{"compound": "PdAu5In2", "space_group": "Pbam", "system": "Sn at the In position, 1-in-8 replacement", "method": "HSEsol", "density of states within about 0.4 eV of the Fermi energy [states/eV per atom]": 0.287}
{"compound": "NbV2", "space_group": "P63/mmc", "method": "HSE06", "density of states within about 0.4 eV of the Fermi energy [states/eV per atom]": 0.707, "G_Hill [GPa]": 39.94, "Young's modulus (Voigt–Reuss–Hill average) [GPa]": 112.7, "elastic constant C11 [GPa]": 301.4, "elastic constant C12 [GPa]": 165.1, "elastic constant C13 [GPa]": 164.4}
{"compound": "Au6AgIn3", "space_group": "P21/m", "method": "r2SCAN", "density of states within about 0.4 eV of the Fermi energy [states/eV per atom]": 0.285}
{"compound": "VCr3", "space_group": "P4/mmm", "system": "neutral Cr vacancy (next to 8 Cr), 32-atom supercell", "method": "HSE06", "density of states within about 0.4 eV of the Fermi energy [states/eV per atom]": 0.525}
{"compound": "TaNbS4", "space_group": "Pm", "method": "rev-vdW-DF2", "remark": "doubtful: the cells may differ in a second way, such as a distortion that only some of them made, so their differences needn't come from the stated change", "density of states within about 0.4 eV of the Fermi energy [states/eV per atom]": 0.674, "E_mix (ref. TaS2 and NbS2, both R3m) [meV atom⁻¹]": -2.338}
{"compound": "MnPd7", "space_group": "Fm-3m", "system": "Cu substituting for Pd (next to 12 Pd), 1 in 28", "method": "HSE06", "remark": "not the ground state", "density of states within about 0.4 eV of the Fermi energy [states/eV per atom]": 0.475, "spin polarization near the Fermi level [%]": -60.42, "largest single-site spin moment (m_max) [μB]": 4.543}
{"compound": "Ba4Mg3", "space_group": "I4/mmm", "method": "r2SCAN", "density of states within about 0.4 eV of the Fermi energy [states/eV per atom]": 0.970}
{"compound": "Hf2Zr2MoC5", "space_group": "R3m", "system": "neutral Zr vacancy (site 2 of 2), 30-atom cell", "method": "r2SCAN+D3(BJ)-ATM", "density of states within about 0.4 eV of the Fermi energy [states/eV per atom]": 0.387}
{"compound": "Bi3S4", "space_group": "R-3m", "system": "Se substituting for S (3-fold site), 1 in 16", "method": "r2SCAN+D3(BJ)", "density of states within about 0.4 eV of the Fermi energy [states/eV per atom]": 0.325}
{"compound": "Nb4Ru", "space_group": "C2/m", "method": "r2SCAN+D3(BJ)", "density of states within about 0.4 eV of the Fermi energy [states/eV per atom]": 0.647}
{"compound": "HfInN2", "space_group": "P4/nmm", "method": "r2SCAN+SOC", "density of states within about 0.4 eV of the Fermi energy [states/eV per atom]": 0.168}
{"compound": "ZrPtGe", "space_group": "Pnma", "method": "MS-PBEl", "remark": "doubtful: the average over energy may be far from the value at the Fermi level itself, and can even change the other way", "density of states within about 0.4 eV of the Fermi energy [states/eV per atom]": 0.271}